Computed values

Task: estimate the DFT (PBEsol) result for scheelite strontium tungsten oxide (-0.75% uniaxial strain along [110]).
Answer: calculated minimum direct band gap 4.427 eV